Simulation summary

With DFT-r2SCAN, we obtain for monoclinic VAlBa4O8 in Pc a ΔEf of -3.11 eV per atom.

With a model fitted to full electron-phonon transport (PBEsol, on bands fitted to HSE06's), we obtain for rhombohedral Ga3ScO6 in R3 (carriers: electrons) an n-type PF_max (averaged over directions, model fitted to full electron-phonon matrix elements) of 5.6 μW/(cm K²).

With DFT-r2SCAN, we obtain for orthorhombic Al4Ga2S9 in Cmc21 a magnetic moment per atom of 0.00 μB/atom.

With DFT-r2SCAN, we obtain for hexagonal MoNbTaB6 in P-6m2 (remark: the magnetic order is undecided) a maximum local magnetic moment of 0.32 μB, a μ_0M_s of 0.00 T, a modulus of the electron spin polarization P(EF) of 0.00 % and a FM stabilisation energy against the most favourable competing order of -3 meV per magnetic atom.

Calculations on monoclinic Ti2MgGe2O9 in C2/c with DD-RSH-CAM with spin-orbit coupling yield a calculated Eg of 5.54 eV.

Calculations on InGa3Al3 in I4mm with DFT-r2SCAN yield a calculated Eg of 0.00 eV.

Experiment gives Nb2O5 (amorphous) a thermal conductivity of 1.1 W/(m K) (film, 298 K, after heating to 500 C, picosecond thermoreflectance) and a thermal conductivity of 1 W/(m K) (film, 298 K, before heating, picosecond thermoreflectance). Calculations on monoclinic Nb2O5 in C2/m with DFT-HSE06 yield a lattice thermal conductivity κa at 300 K (Boltzmann transport, HSE06 hybrid functional) of 3.35 W m⁻¹ K⁻¹, a b-axis lattice thermal conductivity at 300 K (HSE06, phonon BTE) of 4.23 W m⁻¹ K⁻¹, a HSE06 lattice thermal conductivity κ_lat in the c direction at 300 K from the phonon Boltzmann equation of 1.77 W m⁻¹ K⁻¹, a cutoff MFP giving half of the total lattice thermal conductivity at 300 K by the BTE with the HSE06 hybrid functional of 8.1 nm, an average isotopically pure lattice thermal conductivity at 300 K (BTE, HSE06) of 3.39 W m⁻¹ K⁻¹ and a 4ph share of the total scattering rate of heat-carrying phonons at 300 K (HSE06 phonon BTE) of 25.0 %.

With DFT-HSE06, we obtain for rhombohedral Ga3Na2N3H2 in R3m a calculated Eg of 2.61 eV.

With r2SCAN+rVV10, we obtain for cubic ordered InAs0.875P0.125 in F-43m a calculated density of 5.51 g/cm3, an energy above the lowest-energy combination of other phases of 2 meV/atom and a cohesive energy Ec of 3.24 eV per atom.

With DFT-r2SCAN, we obtain for monoclinic WMgNa4O6 in C2 (temperature: 300) a lattice thermal conductivity along the most conductive direction at 300 K (BTE, r2SCAN) of 4.78 W m⁻¹ K⁻¹, an isotope-pure κph at T = 300 K, averaged over directions (BTE, r2SCAN) of 4.04 W m⁻¹ K⁻¹, a proportion of heat-carrying phonon scattering due to four-phonon interactions in an r2SCAN BTE calculation at 300 K of 10.9 %, a phonon mean free path at 50% cumulative lattice thermal conductivity at 300 K (BTE, r2SCAN) of 30.1 nm, a lattice thermal conductivity along the a axis at 300 K from the Boltzmann transport equation with r2SCAN of 4.78 W m⁻¹ K⁻¹ and a κL along b at 300 K (r2SCAN, phonon BTE) of 3.85 W m⁻¹ K⁻¹.

Calculations on hexagonal InPtDy in P-62m with anisotropic Eliashberg theory in r2SCAN yield a Tc (anisotropic Eliashberg, r2SCAN) of 3.9 K.

Calculations on monoclinic Sc6AsSe5(131) in C2/m with DFT-r2SCAN yield a surface energy γ of 0.55 J m-2.

With DFT-r2SCAN, we obtain for orthorhombic TaCd2N3 in Cmc21 a calculated density of 8.06 g/cm3, an energy above the lowest-energy combination of other phases of 130 meV/atom and a cohesive energy Ec of 4.50 eV per atom.

With DFT-r2SCAN, we obtain for MnCu7 in C2/m a G-modulus of 56 GPa and a modulus of elasticity in tension of 149 GPa.

Calculations on the (10-11) surface of Cu37Ga9Si6 in R3m with DFT-r2SCAN yield a surface energy γ of 1.42 J m-2.

Calculations on triclinic Hf2Mg2OHF13 in P1 with r2SCAN+rVV10 yield a ΔEf of -3.41 eV per atom.